Computed values

ferroelectric LiNbO₃, Ar interstitial defect
functional: r2SCAN
remark: the guest may have taken a host atom's site; this charge state isn't settled
Bader charge of the Ar atom (defect charge -1): -0.05 e